Simulation summary

Calculations on the etch step (*Ge)GeH2F + HCl(g) → *GeH + GeH2ClF(g) (HCl breaking the last Ge-Ge back bond) on Ge(111) with a single hydrogen atom chemisorbed on each first-layer germanium atom (A_cell = 1.25 nm²) with HSE06-D3(BJ)//r²SCAN+rVV10 (remark: its k-points omit Γ, so the gap may be too wide) yield an E_LUMO − E_vac of the slab (after the step, any gaseous product desorbed) of -3.06 eV.
With HSE06-D3(BJ)//r²SCAN+rVV10, we obtain for the reaction Zn-O-H* + AlMe3 → Zn-O-AlMe2* + CH4 (next cycle's ligand exchange; following O-H* + ZnMe2 → O-ZnMe* + CH4 and then O-ZnMe* + H2O → O-Zn(OH)* + CH4; the grafted Zn is bonded to one O and one OH of the surface) on α-cristobalite SiO₂(101) with a single-silanol density of 4.9 nm⁻² (A_cell = 1.63 nm²) a vacuum-referenced LUMO level of the slab after the step and desorption of any gaseous product of -1.66 eV.
Calculations on the reaction Si-H* + SiH3(NMe2) → Si-SiH3* + HNMe2 (ligand exchange on a hydrogen-ended surface) on H/Si(100)-(2×1) with one H at each end of every dimer (A_cell = 1.18 nm²) with HSE06-D3(BJ)//r²SCAN+rVV10 (remark: its k-points omit Γ, so the gap may be too wide) yield a vacuum-referenced LUMO level of the slab after the step and desorption of any gaseous product of -3.39 eV.